First-principles data

When I in place of one Ti atom in the top plane of the Si/Ti-terminated C54-TiSi2(131) surface (cell edges a₀ < b₀ < c₀, I sits off the site in the optimized structure) is calculated with rev-vdW-DF2 (remark: metastable, as the impurity lies lower away from the site), the height of I above the clean surface's top atoms is 1.73 Å, the displacement of I from the lattice site is 2.27 Å, the distance from I to the nearest Si is 2.80 Å, the distance from I to the nearest Ti is 2.95 Å, the Bader charge of I is -0.41 e and the largest displacement of a host atom is 0.19 Å.
We ran rev-vdW-DF2 on I in place of one Si atom 3.1 Å below the Si-terminated PtSi(011) surface (axes b < a < c) and found that its height of I above the clean surface's top atoms is -2.80 Å, its displacement of I from the lattice site is 0.30 Å, its distance from I to the nearest Pt is 2.70 Å, its distance from I to the nearest Si is 3.11 Å, its Bader charge of I is 0.30 e and its largest displacement of a host atom is 0.68 Å.
We ran rev-vdW-DF2 on I substituting for one Co atom 1.9 Å beneath the (0001) surface of ferromagnetic Co and found that its height of I above the clean surface's top atoms is -1.90 Å, its displacement of I from the lattice site is 0.04 Å, its distance from I to the nearest Co is 2.55 Å, its Bader charge of I is -0.07 e, its change in the slab's magnetic moment is -2.6 μB and its largest displacement of a host atom is 0.24 Å.
When I in place of one Mo atom 4.6 Å below the Mo/Si-terminated tetragonal MoSi2(110) surface is calculated with rev-vdW-DF2, the height of I above the clean surface's top atoms is -3.87 Å, the displacement of I from the lattice site is 0.78 Å, the distance from I to the nearest Si is 2.61 Å, the distance from I to the nearest Mo is 2.77 Å, the Bader charge of I is -0.37 e and the largest displacement of a host atom is 0.78 Å.
When the I_Si defect in the topmost plane of the Si-terminated (101̄2) surface of NbSi₂ (I moves off-site on relaxation) is calculated with rev-vdW-DF2, the height of I above the clean surface's top atoms is 1.27 Å, the displacement of I from the lattice site is 1.76 Å, the distance from I to the nearest Nb is 2.84 Å, the Bader charge of I is -0.46 e and the largest displacement of a host atom is 0.29 Å.
We ran rev-vdW-DF2 on I in place of one Al atom 1.1 Å below the Al-terminated Al3Ti(110) surface (I relaxes off the site) and found that its height of I above the clean surface's top atoms is 0.59 Å, its displacement of I from the lattice site is 1.70 Å, its distance from I to the nearest Al is 2.91 Å, its distance from I to the nearest Ti is 3.11 Å, its Bader charge of I is -0.83 e and its largest displacement of a host atom is 0.33 Å.
We ran rev-vdW-DF2 on Si-terminated ZrSi₂(021) with one Zr atom 4.6 Å below the surface replaced by I (axes c < a < b, I relaxes off the site) (remark: a host atom moved far off its site) and found that its height of I above the clean surface's top atoms is -3.68 Å, its displacement of I from the lattice site is 1.03 Å, its distance from I to the nearest Si is 2.64 Å, its Bader charge of I is -0.34 e and its largest displacement of a host atom is 1.22 Å.
When W(110) with one top-layer W atom replaced by I (I moves off-site on relaxation) is calculated with rev-vdW-DF2, the height of I above the clean surface's top atoms is 1.74 Å, the displacement of I from the lattice site is 2.01 Å, the distance from I to the nearest W is 2.84 Å, the Bader charge of I is -0.39 e and the largest displacement of a host atom is 0.09 Å.